First-principles data

[LAK on r2SCAN geometries] a-InGaZnO4 obtained at a quenching rate of 270 K ps⁻¹, O atom (bonded to 1 In and 2 Ga; 2.68 Å from the defect) at interstitial H (charge +1; as a hydroxyl; nearest metals Zn at 2.6 Å, In at 2.6 Å, In at 2.7 Å, Ga at 3.4 Å and Ga at 3.4 Å) (remark: such values missed their lab check; a learned potential made the glass): oxygen-17 quadrupolar coupling C_Q = 5.16 MHz